According to r2SCAN meta-GGA, a neutral vacant Ge site (Va_Ge) in Pd₄La₃Ge₄ (Immm) (4i, frac. coords. 0 0 0.45, μ_Ge at the Ge-rich limit) has a formation enthalpy of 2.27 eV.
At the r2SCAN meta-GGA level, a neutral vacant vanadium site (Va_V) in hexagonal VSi₂ (V-rich) shows a formation enthalpy of 3.32 eV.
At the r2SCAN meta-GGA level, a neutral vacant Si site (Va_Si) in PdTiSi (Pnma) (Si-rich) shows a formation enthalpy of 3.21 eV.
At the r²SCAN+U level, a neutral vacant O site (Va_O) in triclinic V₂NiO₆ (2i, frac. coords. 0.34 0.17 0.39, μ_O at the O-rich limit) shows a formation enthalpy of 2.74 eV.
At the r2SCAN meta-GGA level, a neutral N vacancy in SrNiN (Pnma) (site 4c at 0.24 0.25 0.31, N-rich) shows a formation enthalpy of 2.57 eV.
At the r2SCAN meta-GGA level, a neutral vacant Si site (Va_Si) in CuPrSi (P6₃/mmc) (Si-rich) shows a formation enthalpy of 2.69 eV.
According to r²SCAN+U, a neutral vacant O site (Va_O) in Magnéli phase Ti₉O₁₇ (2i, frac. coords. 0.13 0.29 0.04, μ_O at the O-rich limit) has a formation enthalpy of 5.26 eV.
According to r2SCAN meta-GGA, a neutral Ni vacancy in C16 Zr2Ni (I4/mcm) (Ni-rich) has a formation enthalpy of 1.92 eV.
At the r²SCAN+U level, a neutral vacant Gd site (Va_Gd) in NiGdO₃ (Pnma) (Gd-rich) shows a formation enthalpy of 12.71 eV.
At the r2SCAN meta-GGA level, a neutral C vacancy in Ba3Sc(CO3)F7 (Cmcm) (C-rich) shows a formation enthalpy of 6.53 eV.
At the r2SCAN meta-GGA level, a neutral vacant O site (Va_O) in alpha-W₂ErKO₈ (8f position, fractional coordinates 0.02, 0.39, 0.97, oxygen-rich environment) shows a formation enthalpy of 5.57 eV.
At the r2SCAN meta-GGA level, a neutral vacant Mo site (Va_Mo) in MoCa₃O₆ (R3̄) (3a site (0, 0, 0), Mo-rich conditions) shows a formation enthalpy of 15.48 eV.
According to r2SCAN meta-GGA, a neutral vacant B site (Va_B) in CaSi₂B₂O₈ (Pnma) (B-rich) has a formation enthalpy of 11.07 eV.
According to r2SCAN meta-GGA, a neutral vacant Rh site (Va_Rh) in RhSc₂B₆ (Pbam) (Rh-rich) has a formation enthalpy of 2.63 eV.
According to r²SCAN+U, a neutral vacant H site (Va_H) in MnH₂CPO₆ (C2/m) (H-rich) has a formation enthalpy of 2.27 eV.
According to r2SCAN meta-GGA, a neutral vacant Al site (Va_Al) in Al₆Fe (Cmcm) (8f position, fractional coordinates 0, 0.35, 0.1, aluminum-rich environment) has a formation enthalpy of 0.40 eV.
According to r2SCAN meta-GGA, a neutral O vacancy in Bi5Ir2O12 (C2/m) (site 8j at 0.15 0.25 0.08, O-rich) has a formation enthalpy of 1.47 eV.
At the r²SCAN+rVV10 level, a neutral vacant Ti site (Va_Ti) in TiS₃ (P2₁/m) (Ti-rich) (remark: ends as S on Ti's site beside a vacancy of S) shows a formation enthalpy of 6.66 eV.
At the r2SCAN meta-GGA level, a neutral vacant Hf site (Va_Hf) in ordered Hf₀.₅Ti₀.₅O₂ (P1) (1a site (0, 0, 0), Hf-rich conditions) shows a formation enthalpy of 15.27 eV.
At the r2SCAN meta-GGA level, a neutral vacant S site (Va_S) in Ta₂S (Pbcm) (8e (0.41, 0.73, 0.6), S-rich environment) shows a formation enthalpy of 3.16 eV.
At the r2SCAN meta-GGA level, a neutral vacant Ca site (Va_Ca) in Ir₂Ca₂B (Immm) (Ca-rich) shows a formation enthalpy of 1.70 eV.
According to r2SCAN meta-GGA, a neutral vacant Cd site (Va_Cd) in ordered SrCd₀.₅Zn₀.₅OSe (P3m1) (Cd-rich) has a formation enthalpy of 3.36 eV.
At the r2SCAN meta-GGA level, a neutral vacant F site (Va_F) in SnBaF₆ (R3̄) (F-rich) shows a formation enthalpy of 4.94 eV.
At the r²SCAN+rVV10 level, a neutral vacant Se site (Va_Se) in IrCo₃Th₈Se₄ (R3̄m) (9e (0.5, 0, 0), Se-rich environment) shows a formation enthalpy of 4.52 eV.